r²SCAN+rVV10 gives Ca2In4Bi3 [C2/m] a barycentre of the filled part of the Bi 6p band referenced to the Fermi energy of -2.56 eV.
r²SCAN+rVV10 gives ordered SnTe0.2S0.8 [C2/m, No. 12] a barycentre of the filled part of the Te 5p band referenced to the Fermi energy of -3.53 eV, a S 3p electron count per atom (filled states) of 4.6 and a barycentre of the filled part of the S 3p band referenced to the Fermi energy of -3.97 eV.
r²SCAN+rVV10 gives LaScC [Pmmn] a barycentre of the filled part of the C 2p band referenced to the Fermi energy of -2.11 eV.
r²SCAN+rVV10 gives HgIn4Te3 [Pmn21] a barycentre of the filled part of the Te 5s band referenced to the Fermi energy of -11.51 eV, a Te 5p electron count per atom (filled states) of 4.3 and a barycentre of the filled part of the Te 5p band referenced to the Fermi energy of -3.08 eV.
r²SCAN+rVV10 predicts that SnAu2Te3 [C2/m, No. 12] has a barycentre of the filled part of the Te 5s band referenced to the Fermi energy of -11.52 eV, a Te 5p electron count per atom (filled states) of 4.3 and a barycentre of the filled part of the Te 5p band referenced to the Fermi energy of -3.08 eV.
DFT-r2SCAN predicts that Ta2Ti4C3Sb3 [C2/c, No. 15] has a barycentre of the filled part of the Sb 5s band referenced to the Fermi energy of -10.08 eV, a Sb 5p electron count per atom (filled states) of 3.5 and a barycentre of the filled part of the Sb 5p band referenced to the Fermi energy of -3.79 eV.
DFT-r2SCAN predicts that SnInRh3S2 [R-3m, No. 166] has a barycentre of the filled part of the Sn 5s band referenced to the Fermi energy of -7.95 eV, a Sn 5p electron count per atom (filled states) of 2.3, a barycentre of the filled part of the Sn 5p band referenced to the Fermi energy of -3.76 eV, a S 3p electron count per atom (filled states) of 4.3 and a barycentre of the filled part of the S 3p band referenced to the Fermi energy of -4.79 eV.
DFT-r2SCAN predicts that YMg2CBi [P4/mmm, No. 123] has a barycentre of the filled part of the Bi 6p band referenced to the Fermi energy of -2.86 eV.
r²SCAN+rVV10 predicts that La4PSe3 [I4/mmm, No. 139] has a barycentre of the filled part of the Se 4p band referenced to the Fermi energy of -4.38 eV.
r²SCAN+rVV10 predicts that In4AgSbSe8 [R3m, No. 160] has a barycentre of the filled part of the Sb 5s band referenced to the Fermi energy of -8.00 eV, a Sb 5p electron count per atom (filled states) of 2.4, a Se 4p electron count per atom (filled states) of 4.6 and a barycentre of the filled part of the Se 4p band referenced to the Fermi energy of -2.84 eV.
DFT-r2SCAN predicts that Zr3C2As [P63/mmc, No. 194] has a barycentre of the filled part of the As 4p band referenced to the Fermi energy of -2.98 eV.
r²SCAN+rVV10 gives MgSnTe2 [R-3m] a barycentre of the filled part of the Te 5p band referenced to the Fermi energy of -3.32 eV.
r²SCAN+rVV10 predicts that NpPdCsSe3 [Cmcm, No. 63] has a barycentre of the filled part of the Np 5f band referenced to the Fermi energy of -0.88 eV, a Se 4p electron count per atom (filled states) of 4.5 and a barycentre of the filled part of the Se 4p band referenced to the Fermi energy of -2.68 eV.
r²SCAN+rVV10 gives Y5GeSe5 [C2/m, No. 12] a barycentre of the filled part of the Se 4p band referenced to the Fermi energy of -4.09 eV.
DFT-r2SCAN gives Cr5PbSe8 [C2/m, No. 12] a barycentre of the filled part of the Se 4p band referenced to the Fermi energy of -3.61 eV.
r²SCAN+rVV10 predicts that Y8BiSb3Te4 [R-3m] has a barycentre of the filled part of the Sb 5s band referenced to the Fermi energy of -10.04 eV, a Sb 5p electron count per atom (filled states) of 3.9, a barycentre of the filled part of the Sb 5p band referenced to the Fermi energy of -3.10 eV, a Te 5s electron count per atom (filled states) of 1.6, a barycentre of the filled part of the Te 5s band referenced to the Fermi energy of -12.78 eV and a Te 5p electron count per atom (filled states) of 4.6.
DFT-r2SCAN predicts that TiInCuS4 [Imma, No. 74] has a barycentre of the filled part of the Ti 3d band referenced to the Fermi energy of -3.18 eV, a S 3p electron count per atom (filled states) of 4.7 and a barycentre of the filled part of the S 3p band referenced to the Fermi energy of -3.33 eV.
r²SCAN+rVV10 predicts that ZrMnCsS3 [Cmcm, No. 63] has a barycentre of the filled part of the S 3p band referenced to the Fermi energy of -4.23 eV.
r²SCAN+rVV10 gives Bi2InBa [C2/c, No. 15] a barycentre of the filled part of the Bi 6s band referenced to the Fermi energy of -10.94 eV, a Bi 6p electron count per atom (filled states) of 3.7 and a barycentre of the filled part of the Bi 6p band referenced to the Fermi energy of -2.51 eV.
DFT-r2SCAN predicts that Ni4La2SbAs3 [P-4m2, No. 115] has a barycentre of the filled part of the Sb 5s band referenced to the Fermi energy of -10.03 eV, a Sb 5p electron count per atom (filled states) of 3.3, a barycentre of the filled part of the Sb 5p band referenced to the Fermi energy of -4.10 eV, an As 4s electron count per atom (filled states) of 1.6, a barycentre of the filled part of the As 4s band referenced to the Fermi energy of -11.64 eV and an As 4p electron count per atom (filled states) of 3.7.
DFT-r2SCAN gives Ti4Zr2C3As3 [C2/c, No. 15] a barycentre of the filled part of the As 4s band referenced to the Fermi energy of -11.17 eV, an As 4p electron count per atom (filled states) of 3.7 and a barycentre of the filled part of the As 4p band referenced to the Fermi energy of -3.28 eV.
r²SCAN+rVV10 gives Ba5LaTe6 [C2/m] a barycentre of the filled part of the Te 5s band referenced to the Fermi energy of -11.63 eV, a Te 5p electron count per atom (filled states) of 5.2 and a barycentre of the filled part of the Te 5p band referenced to the Fermi energy of -3.33 eV.
r²SCAN+rVV10 predicts that CuSbAs2 [I-42d, No. 122] has a barycentre of the filled part of the As 4s band referenced to the Fermi energy of -11.56 eV, an As 4p electron count per atom (filled states) of 3.7 and a barycentre of the filled part of the As 4p band referenced to the Fermi energy of -3.83 eV.
r²SCAN+rVV10 predicts that BiScS2 [P3m1] has a barycentre of the filled part of the S 3p band referenced to the Fermi energy of -3.46 eV.